[harmonic transition-state theory on RPBE//rev-vdW-DF2] reaction Sc(MeCp)3* → Sc(cyclo[C(CH2)CHCHCHCH])(MeCp)2* + H* on Al/Sc-terminated Al3Sc(111) precovered with 6.9 CH3 per nm², 2.03 nm² cell (remark: the surface itself rearranges; the layer rearranges into a higher form than its reference, and a lower one may exist; may be too fast, as any rise to the separated fragments isn't counted; the reactant is unbound in this method, so this means little): log10 kf(200 °C) in s⁻¹ = -13.0, log10 kf(300 °C) in s⁻¹ = -8.7, log10 kf(400 °C) in s⁻¹ = -5.6
[ωB97X-D3(BJ)] Ru(CH2CHCH2)2(cod) + SiH4 → Ru(CH2CHCH2)(SiH3)(cod) + CH3CHCH2 in the gas phase (cod = 1,5-cyclooctadiene), cod: 1,5-cyclooctadiene: R_Ru–C (reacting bond in reactant 1) = 2.17 Å, Mayer's bond order for the reacting ruthenium-carbon bond in the first-listed reactant = 1.85, Ru partial charge in the first reactant (Hirshfeld scheme) = 0.40 e, reacting H-Si bond distance in reactant 2 = 1.48 Å, BO_Mayer(H–Si) of the reacting bond in reactant 2 = 0.96
[DD-RSH-CAM] HfO2 (Pca21), In on Hf's site (remark: this method missed its lab check): (+/-) thermodynamic transition level above the valence band edge = 1.54 eV, (+/-) thermodynamic transition level below the conduction band edge = 5.58 eV
[harmonic transition-state theory on optB88-vdW//rev-vdW-DF2] the reaction (CH3)2NNH2* → CH3N(CH2)NH2* + H* on Ru(0001) precovered with 1.3 cod per nm², 1.59 nm² cell, cod: 1,5-cyclooctadiene (remark: the same calculation in rev-vdW-DF2 missed its lab check on clean surfaces' barriers; may be too fast, as any rise to the separated fragments isn't counted): log10 kf(200 °C) in s⁻¹ = 6.5, log10 kf(300 °C) in s⁻¹ = 7.6, log10 kf(400 °C) in s⁻¹ = 8.3
[ωB97M-V/SMD//B3LYP-D4 with no outer waters] aqueous conversion of [Co(C6H6NO6)(H2O)2]⁻ (distorted octahedral, quartet, ligand bound by 1 amine N and 3 carboxyl O) to [Co(C6H6NO6)(H2O)]⁻ (trigonal bipyramidal, quartet, ligand bound by 1 amine N and 3 carboxyl O), balanced by liquid water; ligand, in any protonation state: nitrilotriacetate (remark: not checked against measurements): change in standard Gibbs free energy at 25 °C = -4.6 kJ mol⁻¹
[harmonic transition-state theory on rev-vdW-DF2] loss of one H atom from adsorbed AlHI to the surface, forming AlI* and H*, on Al-terminated Ni2Al3(10-11) (remark: this method missed its lab check on barriers): log10 kf(200 °C) in s⁻¹ = 9.8, log10 kf(300 °C) in s⁻¹ = 10.3, log10 kf(400 °C) in s⁻¹ = 10.7, log10 of the reverse rate constant in s⁻¹ at 300 °C, per site at unit coverages = 8.3
[transition-state theory with Eckart tunneling on PW6B95-D3(BJ)//ωB97X-D3(BJ)] oxygen atom transfer between RhH(PF3)3 and N2O to give RhH(O)(PF3)3 and N2 in the gas phase (remark: the same calculation in ωB97M-V missed its lab check on rates; needs a change of spin, so may be far slower; a far lower saddle may exist): common logarithm of the limiting high-pressure second-order rate constant in cm³/(molecule·s) at 100 °C via the singlet pathway = -38.0, common logarithm of the limiting high-pressure second-order rate constant in cm³/(molecule·s) at 200 °C via the singlet pathway = -32.8, common logarithm of the limiting high-pressure second-order rate constant in cm³/(molecule·s) at 300 °C via the singlet pathway = -29.3, common logarithm of the limiting high-pressure second-order rate constant in cm³/(molecule·s) at 400 °C via the singlet pathway = -26.8
[r²SCAN+rVV10 + transition-state theory with a kT/h prefactor] V_O near the a-HfO2/a-SiO2 interface, model 2, 1.2 Å into the amorphous SiO2 from interface 1, total charge 0, reaction: Si-Si + HF → Si-F + H-Si (remark: one path at one site in one model; an end point may not be fully relaxed; may include a change elsewhere in the stack; the products have a lower arrangement; not checked against measurements): log10(k_rev/s⁻¹) with zero-point energy correction at 125 °C = -11.0, log10(k_rev/s⁻¹) with zero-point energy correction at 400 °C = -1.0
[r²SCAN+rVV10] β-Si3N4(0001) with 6.0 NH2/nm² and 6.0 NH/nm², band of the rock of NH2 bonded to Si (the 3rd highest in wavenumber of 3 such; one mode per cell) at the reacting site after the step N-H* + Hf(NEtMe)4 → N-Hf(NEtMe)3* + HNEtMe, 1.5 nm² cell (remark: not checked against measurements; the product may have lower forms): infrared band strength per cell for out-of-plane polarisation = 0.3 km/mol
[r²SCAN+rVV10 on rescaled r²SCAN geometries] VSi2 (P6222), interstitial S atom (S_i), most stable site, S next to 4 Si and 4 V, S taken from S2 gas (remark: not checked against measurements): solution energy without ZPE correction = 4.60 eV, ZPE-corrected solution energy (ZPE from r2SCAN) = 4.64 eV
[HSE06 ΔSCF on r²SCAN geometries] non-crystalline In-Zn oxide of metal composition In:Zn = 1:5, O atom (neighbours Zn at 1.91 Å (which has 4 O), Zn at 1.92 Å (4 O), Zn at 1.95 Å (3 O), Zn at 2.01 Å (4 O); 2.63 Å from the defect) at an O vacancy holding one H (charge +1; as H on metal; the missing O was bonded to 4 Zn; nearest metals Zn at 1.9 Å, Zn at 2.0 Å, Zn at 2.0 Å, Zn at 2.6 Å and In at 3.0 Å) (remark: not checked against measurements; a learned potential made the glass; without the cell's charged background, about 0.2 eV higher per unit of positive charge): O 1s core-level binding energy shift relative to the O average in the defect-free film = 0.35 eV
[LC-ωPBE-D3(BJ)/SMD//B3LYP-D4] aqueous Si-O scission with F⁻ as the etching species (Si(OH)2F-OSi(OH)3 cluster for SiO2), 6 further explicit waters, etchant at 1 mol/L, associative path (remark: this method missed its lab check; the change with temperature is unreliable): log10(k_Eyring/s⁻¹) per bond at 80 °C with 1 mol/L etchant = 3.5
[r²SCAN] SiC (P63mc), wurtzite structure, in tension along [0001], other stresses relaxed (remark: on a k-mesh that may miss the band edges): theoretical band-gap energy at 12.5% tensile elongation = 2.43 eV, theoretical band-gap energy at 15% tensile elongation = 2.40 eV, theoretical band-gap energy at 16.2% tensile elongation = 2.30 eV, theoretical band-gap energy at 17.5% tensile elongation = 2.16 eV
[DD-PBE0 on HSE06 geometries] zircon (ZrSiO4), N-on-O substitution complexed with a vacant O site (N_O–Vac_O), charge +2, spin 1/2, about Cs symmetry, nucleus: O with 1 Si at 1.63 Å and 2 Zr at 2.15 to 2.21 Å, 2.97 Å from the atom with the most spin, mean of 2 alike: isotropic part of the ¹⁷O hyperfine tensor = -1.43 MHz, A_dip(¹⁷O) (A∥ = A_iso + 2A_dip) = -1.16 MHz, integrated spin magnetization in the atom's Voronoi volume = 0.005 electrons
[LAK on r²SCAN geometries] amorphous mixed oxide of indium, gallium and zinc in the atomic proportions 10:1:1, O atom (bonded to 4 In; 3.35 Å from the defect) at interstitial H (charge -1; as H on metal; nearest metals In at 1.7 Å, Zn at 2.2 Å, Ga at 3.0 Å, In at 3.1 Å and In at 3.5 Å) (remark: such values missed their lab check; a learned potential made the glass; usually not the lowest form at this charge; includes a lasting rearrangement of the glass; the sign means little, as η is near 1): oxygen-17 quadrupolar coupling C_Q = 1.25 MHz
[r²SCAN on HSE06 geometries] GaN, Fe-on-Ga substitution complexed with a Ge-on-Ga substitution (Fe_Ga–Ge_Ga), charge 0, spin 2, about C1 symmetry, nucleus: Ga with 4 N at 1.92 to 1.96 Å, 3.15 Å from the atom with the most spin, the higher in isotropic coupling's size of 2 such (remark: the isotropic part lacks core polarization; in a test radical the isotropic part was over 25% off the all-electron value): isotropic hf interaction constant a of ⁶⁹Ga = 12.3 MHz, Ga-69 dipolar hyperfine constant A_dip (A∥ = A_iso + 2A_dip) = 0.84 MHz
[r²SCAN] GaN (P63mc) with Sn on 2.78% of the N sites (1.2×10²¹ cm⁻³), periodic array of neutral dopants, at the undoped r2SCAN lattice, no spin-orbit coupling (remark: not checked against measurements): Ω_cell × rms hole–dopant matrix element Mkk′ for k and k′ 0.61 Å⁻¹ apart at 0.17 eV from the band edge = 60 eV Å³
[r²SCAN+rVV10] Pt(111)/wz-Al0.67Sc0.33N(0001)/Pt(111) heterostructure under short-circuit conditions, 8 cation planes thick, ordered alloy with zigzag chains of the rarer cation, fcc Pt strained to fit the film, abrupt single-domain model, polarized from bottom to top, with one N vacancy in the layer of cation plane 3 from the bottom, one per 55 Å², neutral cell, planes counted from the interface that the polarization points away from (remark: not checked against measurements): plane-resolved DOS at E = EF in cation plane no. 1 = 0.020 per eV per cation, plane-resolved DOS at E = EF in cation plane no. 2 = 0.0036 per eV per cation, plane-resolved DOS at E = EF in cation plane no. 3 = 0.00066 per eV per cation, plane-resolved DOS at E = EF in cation plane no. 4 = 0.00012 per eV per cation, plane-resolved DOS at E = EF in cation plane no. 5 = 0.00028 per eV per cation, plane-resolved DOS at E = EF in cation plane no. 6 = 0.00064 per eV per cation
[r²SCAN+rVV10] clean (2×2) adatom-reconstructed Si(111) surface, with rest atoms, after uptake of 7.8 F atoms/nm², 1.53 nm² cell (remark: a rebuilt layer, which a real surface needn't reach; this method missed its lab check on level shifts): shift of the vacuum level from the unmodified surface, relative to the potential deep in the slab = 1.18 eV
[r²SCAN+rVV10] Zn monomer on Al(111), unreacted with the surface (remark: this method missed its lab check): energy released on adsorbing a free atom from vacuum (positive if exothermic) = 0.95 eV
[r²SCAN] non-crystalline Ga-Zn oxide of metal composition Ga:Zn = 5:1, O atom (bonded to 1 Ga and 2 Zn; 3.90 Å from the defect) at interstitial H (charge +1; as a hydroxyl; nearest metals Ga at 2.4 Å, Ga at 2.5 Å, Ga at 2.5 Å, Zn at 3.0 Å and Ga at 3.1 Å) (remark: not checked against measurements; a learned potential made the glass; without the cell's charged background, about 0.2 eV higher per unit of positive charge; with the core hole its sign may differ): O 1s binding energy shift in the initial-state approximation, relative to the O mean in the pristine film = -0.21 eV, initial-state O 1s core-level shift (CLS) from the same atom's binding energy in the pristine structure = 0.03 eV
[r²SCAN with half a core hole] amorphous mixed oxide of indium, gallium and zinc in the atomic proportions 2:1:3, O atom (of a hydroxyl; neighbours Zn at 2.03 Å (which has 4 O), In at 2.16 Å (5 O), In at 2.41 Å (6 O); H at 1.019 Å; 1.02 Å from the defect) at interstitial H (charge +1; as a hydroxyl; nearest metals Zn at 2.4 Å, Zn at 2.4 Å, In at 2.7 Å, In at 2.8 Å and In at 2.8 Å), 1 eV broadening, energy scale calibrated to ZnO's measured peak (remark: not checked against measurements; a learned potential made the glass): cross section at the 1st of 2 maxima in the O K-edge NEXAFS spectrum = 0.75 Mb, maximum cross-section σ_max of O K-edge absorption peak 2 of 2 = 1.79 Mb
[binary-encounter-Bethe (BEB) theory on G0W0 levels//ωB97X-D3(BJ)] gaseous GaMe(CF3), name: methyl(trifluoromethyl)gallium (remark: not checked against measurements): incident electron energy at maximum ionization cross section = 95 eV
[r²SCAN+rVV10] layered hexagonal (held flat) GaN with Mg on 8.33% of the cation sites and Ge on 8.33% of the cation sites, stress-free, one quasi-random Ga40Mg4Ge4N48 cell: crystal volume per cation-sublattice site = 22.12 Å3, axial ratio = 1.395
[rev-vdW-DF2] α-cristobalite SiO2(101) with OSi(CH3)3 and OH surface densities of 2.4 and 2.4 nm⁻², respectively, band of the antisymmetric Si-C stretch of CH3 bonded to Si (mixed with the rock of CH3 bonded to Si; one mode per cell) at the reacting site after the step O-H* + SiMe3(NMe2) → O-SiMe3* + HNMe2, 1.6 nm² cell (remark: one of several forms of this termination; the product may have lower forms): average length of the bonds undergoing the stretching vibration = 1.876 Å
[r²SCAN ΔSCF on HSE06 geometries] nitrided SiO2/4H-SiC (polar faces), N atom (bonded to 3 Si at 1.71 to 1.89 Å; 2.4 Å from the defect's centre; 1.1 Å into the amorphous SiO2 from the interface at the Si face (0001) of 4H-SiC) at interstitial H (charge -1; 2.1 Å into the amorphous SiO2 from the interface at the Si face (0001) of 4H-SiC) in a stack (remark: atoms' shifts narrowly missed their lab check; one small model of the interface): XPS binding-energy shift of N 1s from the same atom's defect-free value = -1.80 eV
[ωB97M-V/SMD//B3LYP-D4 with 12 explicit outer waters] [Pd(H2O)4]²⁺ + Br⁻ = [PdBr(H2O)3]⁺ + H2O in aqueous solution (remark: this method missed its lab check; the method's mean absolute error on like measurements is 2.5 log units; a structure keeps a stray imaginary mode): decadic logarithm of the complexation constant at 25 °C = 5.1, standard Gibbs free energy of reaction at 25 °C = -29.0 kJ mol⁻¹
[r²SCAN] InAs (F-43m), in tension along [210], other stresses relaxed: transverse strain perpendicular to the loading direction and to [001] at 26.2% tensile strain = 0.8 %, transverse strain perpendicular to the loading direction and to [001] at 27.5% tensile strain = 0.8 %
[RPBE on r²SCAN geometries] AuAl2 (Fm-3m), Pt migration by the vacancy mechanism, starting from Pt on Al's site and a vacancy of Al, whose lowest pair has Pt moved to Au's site (remark: not checked against measurements; activation energies built on it missed their lab check): activation energy for migration in three dimensions = 1.37 eV, energy of the highest solute–vacancy exchange transition state above the lowest-energy solute–vacancy pair = 1.37 eV
[HISS] Si monovacancy in the vicinity of the Si0.5Ge0.5(001)/SiO2 interface with Si0.5Ge0.5 biaxially strained to the Si lattice parameter, 0.6 Å into the amorphous SiO2 from interface 1, at a site bonded to 1 Ge + 2 O + 1 Si, Fermi level at the VBM of Si0.5Ge0.5, against Si (remark: one site in one model; its rebonding leaves an atom further out short of a bond; not converged with the cell's size; not checked against measurements): formation energy for a defect charge of 0 = 1.83 eV, formation energy for a defect charge of -1 = 2.00 eV, formation energy for a defect charge of -2 = 2.92 eV
[r²SCAN+rVV10] unterminated amorphous InGaZnO4, reaction TiCl4 → TiCl3* + Cl* (dissociative adsorption), 1.16 nm² cell (remark: one patch of a glass that a learned potential made): saddle-point distance R(Ti···O) of the bond formed in the reaction = 1.85 Å, saddle-point distance R(Cl···Ga) of the bond formed in the reaction = 3.06 Å, saddle-point distance R(Ti···Cl) of the bond broken in the reaction = 3.00 Å
[harmonic transition-state theory on RPBE//rev-vdW-DF2] Al(C2H5)2* + NiCl2* -> Al(C2H5)2Cl* + NiCl* on Al-terminated NiAl (100): common logarithm of the rate constant of the forward reaction in s⁻¹ per site, at 200 °C and unit coverages = 4.4, common logarithm of the rate constant of the forward reaction in s⁻¹ per site, at 300 °C and unit coverages = 5.8, common logarithm of the rate constant of the forward reaction in s⁻¹ per site, at 400 °C and unit coverages = 6.7, log10 of the reverse rate constant in s⁻¹ at 300 °C, per site at unit coverages = 7.1